Calculated properties

| crystal | symmetry | system | functional | remark | lowest of the three local vibrational mode energies of S (host atoms fixed) [meV] | second-lowest of the three local vibrational mode energies of S (host atoms fixed) [meV] | highest vibrational mode energy ħω of S (host atoms fixed) [meV] |
|---|---|---|---|---|---|---|---|
| Cu (copper) | Fm3̄m, No. 225 | vacancy-trapped sulfur, S next to 12 Cu | r²SCAN | - | 14 | 14 | 14 |
| W (wolfram) | Im3̄m, No. 229 | vacancy-trapped sulfur, S next to 9 W | r²SCAN | - | 23 | 25 | 25 |
| CuAl2 | I4/mcm | S trapped at a vacancy of Cu, S next to 5 Al and 1 Cu, one Al atom moved from its own site to a site of Cu | r²SCAN | - | 26 | 31 | 33 |
| RuSi (ruthenium monosilicide) | Pm3̄m, No. 221 | S bound to the Ru vacancy, S next to 6 Si and 2 Ru | r²SCAN | - | 30 | 32 | 40 |
| AlIr | Pm3̄m, No. 221 | S bound to the Ir vacancy, S next to 8 Al and 1 Ir | r²SCAN | the real crystal is probably full of vacancies, unlike this ideal one | 27 | 27 | 35 |
| TiN | Fm-3m | interstitial S, most stable site, S takes a site of N and pushes that atom out, S next to 6 Ti and 6 N, host N displaced off the lattice sites | r²SCAN | - | 47 | 53 | 55 |
| NiSi (nickel monosilicide) | Pnma, No. 62 | sulfur interstitial, most stable site, S takes a site of Ni and pushes that atom out, S next to 2 Ni and 4 Si, host Ni displaced off the lattice sites | r²SCAN | - | 25 | 42 | 44 |
| RuAl (ruthenium monoaluminide) | Pm3̄m, No. 221 | S bound to the Al vacancy, S next to 8 Ru and 6 Al | r²SCAN | - | 26 | 26 | 26 |